DFT results

1. chalcopyrite AgGaSe₂, temperature: 300: Boltzmann equation in PET-MAD, on a structure that the potential relaxed and DFT didn't average lattice thermal conductivity at 300 K from the Boltzmann transport equation with a machine-learned potential 0.93 W/(m·K), largest principal value of the lattice thermal conductivity tensor at 300 K (machine learning interatomic potential, phonon BTE) 0.99 W/(m·K), lattice thermal conductivity along the least conductive direction at 300 K (BTE, machine-learned potential) 0.81 W/(m·K), max-to-min anisotropy ratio of the phonon thermal conductivity at 300 K from BTE calculations with a machine-learned force field 1.22, orientation-averaged phonon thermal conductivity at 300 K excluding phonon-isotope scattering (BTE with MLIP force constants) 0.94 W/(m·K), mode-averaged relative phonon linewidth ⟨Γ/ω⟩ (MLFF + BTE, 300 K) 4.39 % [observed: thermal conductivity 0.011 W/(cm K) (chalcopyrite, single crystal)]
2. beta-InSe, temperature: 300: Boltzmann equation in PET-MAD, on a structure that the potential relaxed and DFT didn't average lattice thermal conductivity at 300 K from the Boltzmann transport equation with a machine-learned potential 9.39 W/(m·K), largest principal value of the lattice thermal conductivity tensor at 300 K (machine learning interatomic potential, phonon BTE) 13.52 W/(m·K), lattice thermal conductivity along the least conductive direction at 300 K (BTE, machine-learned potential) 1.13 W/(m·K), max-to-min anisotropy ratio of the phonon thermal conductivity at 300 K from BTE calculations with a machine-learned force field 11.92, orientation-averaged phonon thermal conductivity at 300 K excluding phonon-isotope scattering (BTE with MLIP force constants) 9.56 W/(m·K), mode-averaged relative phonon linewidth ⟨Γ/ω⟩ (MLFF + BTE, 300 K) 1.00 % [observed: InSe (γ, R3m): thermal conductivity 10.42 W/(m K) (in the basal plane)]
3. Mg1 Te3 Zn2 in Cc, temperature: 300: Boltzmann equation in PET-MAD, on a structure that the potential relaxed and DFT didn't average lattice thermal conductivity at 300 K from the Boltzmann transport equation with a machine-learned potential 15.16 W/(m·K), largest principal value of the lattice thermal conductivity tensor at 300 K (machine learning interatomic potential, phonon BTE) 16.74 W/(m·K), lattice thermal conductivity along the least conductive direction at 300 K (BTE, machine-learned potential) 13.13 W/(m·K), max-to-min anisotropy ratio of the phonon thermal conductivity at 300 K from BTE calculations with a machine-learned force field 1.27, orientation-averaged phonon thermal conductivity at 300 K excluding phonon-isotope scattering (BTE with MLIP force constants) 15.73 W/(m·K), mode-averaged relative phonon linewidth ⟨Γ/ω⟩ (MLFF + BTE, 300 K) 0.90 %
4. Mo1 O6 Y3 in R3̄, temperature: 300: Boltzmann equation in PET-OMat, on a structure that the potential relaxed and DFT didn't (remark: without scattering by spins) average lattice thermal conductivity at 300 K from the Boltzmann transport equation with a machine-learned potential 12.92 W/(m·K), largest principal value of the lattice thermal conductivity tensor at 300 K (machine learning interatomic potential, phonon BTE) 13.41 W/(m·K), lattice thermal conductivity along the least conductive direction at 300 K (BTE, machine-learned potential) 11.92 W/(m·K), max-to-min anisotropy ratio of the phonon thermal conductivity at 300 K from BTE calculations with a machine-learned force field 1.13, orientation-averaged phonon thermal conductivity at 300 K excluding phonon-isotope scattering (BTE with MLIP force constants) 12.99 W/(m·K), a-axis lattice thermal conductivity at 300 K (BTE, machine-learned potential) 13.41 W/(m·K)
5. Ge3 O12 Sc4 in P1̄, temperature: 300, grain: 20: Boltzmann equation in PET-MAD, on a structure that the potential relaxed and DFT didn't average lattice thermal conductivity at 300 K from the Boltzmann transport equation with a machine-learned potential 5.39 W/(m·K), largest principal value of the lattice thermal conductivity tensor at 300 K (machine learning interatomic potential, phonon BTE) 6.18 W/(m·K), lattice thermal conductivity along the least conductive direction at 300 K (BTE, machine-learned potential) 4.75 W/(m·K), max-to-min anisotropy ratio of the phonon thermal conductivity at 300 K from BTE calculations with a machine-learned force field 1.30, orientation-averaged phonon thermal conductivity at 300 K excluding phonon-isotope scattering (BTE with MLIP force constants) 5.41 W/(m·K), mode-averaged relative phonon linewidth ⟨Γ/ω⟩ (MLFF + BTE, 300 K) 2.73 %
6. Ga4 Se3 Te1 in P6₃mc, temperature: 300, grain: 20: Boltzmann equation in PET-MAD, on a structure that the potential relaxed and DFT didn't average lattice thermal conductivity at 300 K from the Boltzmann transport equation with a machine-learned potential 15.00 W/(m·K), largest principal value of the lattice thermal conductivity tensor at 300 K (machine learning interatomic potential, phonon BTE) 22.15 W/(m·K), lattice thermal conductivity along the least conductive direction at 300 K (BTE, machine-learned potential) 0.70 W/(m·K), max-to-min anisotropy ratio of the phonon thermal conductivity at 300 K from BTE calculations with a machine-learned force field 31.78, orientation-averaged phonon thermal conductivity at 300 K excluding phonon-isotope scattering (BTE with MLIP force constants) 15.78 W/(m·K), mode-averaged relative phonon linewidth ⟨Γ/ω⟩ (MLFF + BTE, 300 K) 0.80 %
7. Mo2 O3 in R3̄c, temperature: 300: Boltzmann equation in PET-MAD, on a structure that the potential relaxed and DFT didn't (remark: without scattering by electrons) average lattice thermal conductivity at 300 K from the Boltzmann transport equation with a machine-learned potential 24.70 W/(m·K), largest principal value of the lattice thermal conductivity tensor at 300 K (machine learning interatomic potential, phonon BTE) 25.58 W/(m·K), lattice thermal conductivity along the least conductive direction at 300 K (BTE, machine-learned potential) 24.26 W/(m·K), max-to-min anisotropy ratio of the phonon thermal conductivity at 300 K from BTE calculations with a machine-learned force field 1.05, orientation-averaged phonon thermal conductivity at 300 K excluding phonon-isotope scattering (BTE with MLIP force constants) 26.26 W/(m·K), a-axis lattice thermal conductivity at 300 K (BTE, machine-learned potential) 24.26 W/(m·K)
8. Se1 Zn1 in F4̄3m, temperature: 300: Boltzmann equation in PET-MAD, on a structure that the potential relaxed and DFT didn't average lattice thermal conductivity at 300 K from the Boltzmann transport equation with a machine-learned potential 21.61 W/(m·K), largest principal value of the lattice thermal conductivity tensor at 300 K (machine learning interatomic potential, phonon BTE) 21.61 W/(m·K), lattice thermal conductivity along the least conductive direction at 300 K (BTE, machine-learned potential) 21.61 W/(m·K), max-to-min anisotropy ratio of the phonon thermal conductivity at 300 K from BTE calculations with a machine-learned force field 1.00, orientation-averaged phonon thermal conductivity at 300 K excluding phonon-isotope scattering (BTE with MLIP force constants) 22.99 W/(m·K), mode-averaged relative phonon linewidth ⟨Γ/ω⟩ (MLFF + BTE, 300 K) 0.89 % [observed: thermal conductivity 19 W/(m K) (sphalerite)]
9. kesterite Ag₂ZnSnTe₄, temperature: 300: Boltzmann equation in PET-MAD, on a structure that the potential relaxed and DFT didn't average lattice thermal conductivity at 300 K from the Boltzmann transport equation with a machine-learned potential 1.94 W/(m·K), largest principal value of the lattice thermal conductivity tensor at 300 K (machine learning interatomic potential, phonon BTE) 1.99 W/(m·K), lattice thermal conductivity along the least conductive direction at 300 K (BTE, machine-learned potential) 1.83 W/(m·K), max-to-min anisotropy ratio of the phonon thermal conductivity at 300 K from BTE calculations with a machine-learned force field 1.09, orientation-averaged phonon thermal conductivity at 300 K excluding phonon-isotope scattering (BTE with MLIP force constants) 1.95 W/(m·K), mode-averaged relative phonon linewidth ⟨Γ/ω⟩ (MLFF + BTE, 300 K) 3.09 %
10. In2GeTe in I-42d, temperature: 300: Boltzmann equation in PET-MAD, on a structure that the potential relaxed and DFT didn't average lattice thermal conductivity at 300 K from the Boltzmann transport equation with a machine-learned potential 4.76 W/(m·K), largest principal value of the lattice thermal conductivity tensor at 300 K (machine learning interatomic potential, phonon BTE) 4.93 W/(m·K), lattice thermal conductivity along the least conductive direction at 300 K (BTE, machine-learned potential) 4.42 W/(m·K), max-to-min anisotropy ratio of the phonon thermal conductivity at 300 K from BTE calculations with a machine-learned force field 1.12, orientation-averaged phonon thermal conductivity at 300 K excluding phonon-isotope scattering (BTE with MLIP force constants) 4.81 W/(m·K), mode-averaged relative phonon linewidth ⟨Γ/ω⟩ (MLFF + BTE, 300 K) 1.10 %
11. Cd2 P1 Sb3 Sn2 in C2, temperature: 300: Boltzmann equation in PET-MAD, on a structure that the potential relaxed and DFT didn't (remark: without scattering by electrons) average lattice thermal conductivity at 300 K from the Boltzmann transport equation with a machine-learned potential 5.27 W/(m·K), largest principal value of the lattice thermal conductivity tensor at 300 K (machine learning interatomic potential, phonon BTE) 5.63 W/(m·K), lattice thermal conductivity along the least conductive direction at 300 K (BTE, machine-learned potential) 4.95 W/(m·K), max-to-min anisotropy ratio of the phonon thermal conductivity at 300 K from BTE calculations with a machine-learned force field 1.14, orientation-averaged phonon thermal conductivity at 300 K excluding phonon-isotope scattering (BTE with MLIP force constants) 5.33 W/(m·K), a-axis lattice thermal conductivity at 300 K (BTE, machine-learned potential) 5.43 W/(m·K)
12. O4 S1 Zn1 in Cmcm, temperature: 300: Boltzmann equation in PET-MAD, on a structure that the potential relaxed and DFT didn't average lattice thermal conductivity at 300 K from the Boltzmann transport equation with a machine-learned potential 2.84 W/(m·K), largest principal value of the lattice thermal conductivity tensor at 300 K (machine learning interatomic potential, phonon BTE) 3.48 W/(m·K), lattice thermal conductivity along the least conductive direction at 300 K (BTE, machine-learned potential) 2.15 W/(m·K), max-to-min anisotropy ratio of the phonon thermal conductivity at 300 K from BTE calculations with a machine-learned force field 1.62, orientation-averaged phonon thermal conductivity at 300 K excluding phonon-isotope scattering (BTE with MLIP force constants) 2.88 W/(m·K), mode-averaged relative phonon linewidth ⟨Γ/ω⟩ (MLFF + BTE, 300 K) 4.11 %